r2SCAN+rVV10 predicts that NaCl-type lithium hydride (100) deposited on trigonal titanium disulfide (0001) has an ideal work of separation of 0.383 J m⁻², a closest atomic contact across the interface of 2.66 angstrom and a potential step due to the interface dipole of -1.05 eV.
r2SCAN+rVV10 with HSE06 band edges predicts that trigonal MgAl2C2(10-11)/tetragonal tin dioxide (110) has a valence band discontinuity ΔEv (positive if higher in the film) of 3.51 eV and a conduction band discontinuity ΔEc (positive if higher in the film) of 3.18 eV.
r2SCAN+rVV10 gives CuAu-type NbIr(110) deposited on cubic zinc diselenide (100) (remark: this method failed a lab check: work of separation) an ideal work of separation of 3.13 J m⁻².
r2SCAN+rVV10 predicts that rhombohedral RbSmS2(10-14) deposited on cubic indium phosphide (110) has an ideal work of separation of 0.616 J m⁻², a closest atomic contact across the interface of 2.64 angstrom and a potential step due to the interface dipole of -1.35 eV.